Computed values

Fe3SiO (space group Cmcm); r2SCAN; net magnetic moment μ: 1.71 Bohr magnetons per atom
RuNiCu5Al (space group Pmm2), under an applied pressure of 8 GPa; PBEsol; DOS within ~0.2 eV of E_F: 0.729 states/eV per atom